Calculated properties

indium gallium zinc oxide [P2/m], oxygen–indium divacancy (Vac_{O}–Vac_{In}), chemically ordered cations, lowest-energy relaxed structure in each charge state / HSEsol (remark: not checked against measurements) / defect relaxation volume for q = 0 3.5 Å³